Formula	Symmetry	Case	Theory	Remark	Result	expt.
La6CoSn2	P-62m	+1.5% biaxial strain in the (0001) plane, other dimensions held	HSE06	-	electronic DOS in a window of about ±0.2 eV centered on the Fermi energy 1.035 states/eV per atom; strain energy E$_{s}$ 4.495 meV atom⁻¹; average in-plane stress (tensile positive) 1.506 GPa	-
rhombohedral TiSn$_{2}$S$_{3}$Se$_{3}$	R3	+2% uniaxial strain along [11-20], other dimensions held	PET-OMat-S+D3(BJ) (machine-learned potential)	-	strain energy E$_{s}$ 2.954 meV atom⁻¹; uniaxial stress (tension positive) 2.002 GPa	-
tetragonal Ba$_{2}$GaO$_{3}$Br	P4/nmm	at 9 GPa	HSE06	-	theoretical direct band gap 3.938 eV	-
ZnCdMnNbO6	P1	spins ferromagnetic	r2SCAN	-	volume per atom 11.3 Å3/atom	-
CaHgZnSi2	I-4m2	-	LDA	-	theoretical bandgap energy 0.00 eV	-
orthorhombic Sc$_{3}$Hf$_{2}$ZrRu$_{3}$Ir$_{3}$	Imm2	-	MACE-MPA-0 (machine-learned potential)	-	volume per atom 17.0 Å3/atom	-
rhombohedral W$_{4}$Cr$_{9}$	R-3m	-2.4% biaxial strain in the (0001) plane, other dimensions held	r2SCAN	-	mean nearest-neighbor separation 2.409 Å; d$_{min}$(W–first shell) 2.660 Å; maximum first-shell W–neighbour separation r$_{max}$ 2.892 Å	-
Mn3Si2Te6	P-31c	at 3 GPa	PBEsol	not the ground state	a-axis lattice constant 6.933 Å; c lattice constant 11.94 Å; ρ$_{calc}$ 6.592 g/cm3; mean nearest-neighbor separation 2.531 Å; d$_{min}$(Mn–first shell) 2.686 Å; maximum first-shell Mn–neighbour separation r$_{max}$ 2.782 Å	Mn3Si2Te6 (hexagonal, P-31c) at ambient pressure: a = 7.029 Å
rhombohedral Ga$_{3}$N$_{2}$As	R32	-	rVV10	-	elastic stiffness constant C$_{33}$ 21.16 GPa; elastic stiffness constant C$_{44}$ 1.20 GPa; isotropic Poisson ratio (VRH) 0.319	-
triclinic C$_{6}$H$_{14}$P$_{4}$O$_{4}$Te$_{2}$	P-1	-	DD-r2SCANH	-	theoretical direct band gap 1.733 eV	-
Sn2GePb5	Imm2	-	HSE06	-	theoretical bandgap energy 0.00 eV	-
C20H16Br2	P-1	at 3 GPa	r2SCAN+D3(BJ)+SOC	doubtful	hole effective mass m$_{h}$* harmonically averaged over directions 2.425 m_e	-
orthorhombic W$_{2}$Au$_{10}$Zn$_{3}$Pd	Amm2	-0.5% biaxial strain in the (001) plane	r2SCAN	-	volume per atom 16.4 Å3/atom	-
tetragonal LaInOSe$_{2}$	P4/nmm	-	PBE0	-	theoretical bandgap energy 2.52 eV	-
Mn2PtAl3	Pmmm	spins parallel	LDA	-	theoretical bandgap energy 0.00 eV	-
tetragonal CrRh$_{6}$Ru	P4/mmm	-	MS-PBEl	doubtful	heat of formation -0.05 eV/atom	-